Computed values

According to HSE06, the (001) face of Au8InSn2 (No. 12) (6.4 Å slab) has a calculated band gap of 0.00 eV. According to HSE06, Y2IrGa3 (P63/mmc) has a calculated band gap of 0.00 eV. At the r2SCAN level, MgYAl (No. 194) shows a calculated band gap of 0.00 eV. At the PBEsol level, the (100) face of Mg2Sn2GeO8 (No. 12) (10.0 Å slab) shows a calculated band gap of 2.64 eV. At the HSE06 level, Ga5PSb4 (No. 44) shows a calculated band gap of 0.72 eV. According to HSEsol, a (110) slab of RuCo2Al (approximately 8 Å thick, with Ga on the outermost Al sites) has a calculated band gap of 0.00 eV. At the HSE06 level, gamma-MoC (No. 187) shows a calculated band gap of 0.00 eV. Measurements on MoC (phase not stated) find a band gap of 0 eV (a metal, no gap). According to HSE06, the (110) face of Pb3SnSe4 (No. 123) (6.1 Å slab) has a calculated band gap of 1.70 eV. At the HSE06 level, the (001) face of Ti3Nb2 (No. 139) (7.3 Å slab) shows a calculated band gap of 0.00 eV. According to PBEsol+DMFT, a (010) film of CdNiF4 (about 10 Å thick ({110} on the underlying tetragonal axes), with Br for the outermost F) has a calculated band gap of 2.14 eV. At the HSE06 level, a (100) slab of NbIr2Cu (thickness ≈ 8 Å, indexed as {110} in the underlying tetragonal cell, Ag substituted for the outermost Cu) shows a calculated band gap of 0.00 eV. According to HISS, the (0001) face of ZrCu3 (No. 194) (4.2 Å slab) has a calculated band gap of 0.00 eV. According to HSE06, the (100) surface of Ti2VSi2Ge (Cmmm) (10.6 Å film) has a calculated band gap of 0.00 eV. At the r2SCAN level, TaAuAl (P4/nmm) shows a calculated band gap of 0.00 eV. At the r2SCAN level, the (001) surface of Au5Ag6Cu (Immm) (12.0 Å film) shows a calculated band gap of 0.00 eV. According to HSEsol, the (10-10) face of WTi2O6 (No. 162) (4.3 Å slab) has a calculated band gap of 0.00 eV. According to PBEsol, the (010) face of GaAl3N2P2 (No. 8) (5.2 Å slab) has a calculated band gap of 1.37 eV. According to LDA, the (100) face of AgCuIn2Te4 (No. 121) (12.6 Å slab) has a calculated band gap of 0.16 eV. According to HISS, HfZr2TiN4 (No. 187) has a calculated band gap of 0.00 eV. At the SOGGA level, the (100) surface of Mg2HgZn2Se5 (I-4m2) (6.2 Å film) shows a calculated band gap of 1.41 eV. According to HLE16, the (110) face of Ag2MnCr2S6 (No. 12) (10.1 Å slab) (remark: doubtful: the gap is so narrow that the bands may be crossed or inverted) has a calculated band gap of 0.13 eV. According to r2SCAN+SOC, the (110) surface of HfZrCSi (P4/mmm) (7.5 Å film) has a calculated band gap of 0.00 eV. At the HISS level, La5PSe4 (No. 139) shows a calculated band gap of 0.00 eV. At the HSE06 level, the (11-20) face of Zr2TiVN4 (No. 160) (4.6 Å slab) shows a calculated band gap of 0.00 eV. At the HSEsol+SOC level, CuAuLi8 (I41/a) shows a calculated band gap of 0.00 eV. According to rev-vdW-DF2, ScCl3 (No. 148) has a calculated band gap of 3.60 eV. According to HSE06+D3(BJ), GeSSe (No. 49) has a calculated band gap of 2.17 eV. According to HSE06, the (10-10) face of InSbSe2 (No. 166) (7.2 Å slab) has a calculated band gap of 0.81 eV. At the HSE06 level, the (110) face of NbFeIrAl (No. 216) (8.6 Å slab) shows a calculated band gap of 0.00 eV. According to HSE06, the (10-10) face of MoCo5 (No. 189) (3.8 Å slab) has a calculated band gap of 0.00 eV. According to mBEEF, Hf4NbMoC6 (No. 38) has a calculated band gap of 0.00 eV. According to HSE12s, Au3Ag6In2 (No. 12) has a calculated band gap of 0.00 eV.